Crystal  Space group  Case  Method  Remark  ΔH_f [eV atom⁻¹]  experiment
PdTa₂  P4/nmm  -  AM05  doubtful: it includes the strain energy of another functional's geometry  -0.26  -
MnCrTi  I4mm  -  PET-OMat-S (machine-learned potential)  -  -0.15  -
IrRuGaTi  P3m1  superlattice period 3 + 3  vdW-DF2  doubtful: it includes the strain energy of another functional's geometry  -0.51  -
scheelite-type calcium selenate  -  -  DFT (LDA)  doubtful: it includes the strain energy of another functional's geometry  -1.95  CaSeO4 (phase not stated): formation enthalpy -1112.1 kJ/mol (powder, 298 K, solution calorimetry)